indium(II) sulfide (R-3m) | r2SCAN+rVV10 | density 5.22 g/cm^3 | decomposition energy ΔEd (compound minus competing phases) 95 meV/atom | E_coh per atom 3.47 eV per atom; vs experimental value: InS (Pnnm): density 5.18 g/cm³
LiAlF4 (F-43m) | r²SCAN | density 1.36 g/cm^3 | decomposition energy ΔEd (compound minus competing phases) 128 meV/atom | E_coh per atom 4.97 eV per atom
thorium nitride iodide (P4/nmm) | r2SCAN+rVV10 | density 7.92 g/cm^3 | decomposition energy ΔEd (compound minus competing phases) -370 meV/atom | E_coh per atom 6.26 eV per atom
K2Nb4O11 (R3c) | r²SCAN | density 4.91 g/cm^3 | decomposition energy ΔEd (compound minus competing phases) -8 meV/atom | E_coh per atom 6.29 eV per atom
Ba2TiSnO6 (Fm-3m) | r2SCAN+rVV10 | density 6.72 g/cm^3 | decomposition energy ΔEd (compound minus competing phases) -3 meV/atom | E_coh per atom 6.02 eV per atom
BiHF6 (P21) | r2SCAN+rVV10 | density 5.21 g/cm^3 | E_coh per atom 3.17 eV per atom
ZrTeSe (P3m1) | rev-vdW-DF2 | density 5.97 g/cm^3 | decomposition energy ΔEd (compound minus competing phases) 2 meV/atom | DOS at the Fermi level 0.23 per eV per atom
LiCu2P (P-3m1) | r²SCAN | density 5.29 g/cm^3 | decomposition energy ΔEd (compound minus competing phases) 45 meV/atom | E_coh per atom 3.52 eV per atom | DOS at the Fermi level 0.10 per eV per atom
LiHf6Be22 (Fm-3m) | r²SCAN | density 6.66 g/cm^3 | decomposition energy ΔEd (compound minus competing phases) 31 meV/atom | E_coh per atom 4.45 eV per atom | DOS at the Fermi level 0.35 per eV per atom
pyrite-type platinum diphosphide (Pa-3) | r²SCAN | density 9.10 g/cm^3 | decomposition energy ΔEd (compound minus competing phases) -352 meV/atom | E_coh per atom 4.94 eV per atom; vs experimental value: density 9.25 g/cm³ (pyrite)
BaZnSb2 (P21/m) | GGA-PBEsol | density 6.38 g/cm^3 | DOS at the Fermi level 0.09 per eV per atom; vs experimental value: BaZnSb2 (SrZnBi2 type, I4/mmm): density 6.12 g/cm³ (single crystal, X-ray density, X-ray diffraction)
niobium dioxide fluoride (Pmma) | r²SCAN | density 3.99 g/cm^3 | E_coh per atom 6.31 eV per atom; vs experimental value: NbO2F (cubic, Pm-3m): density 4 g/cm³ (298 K)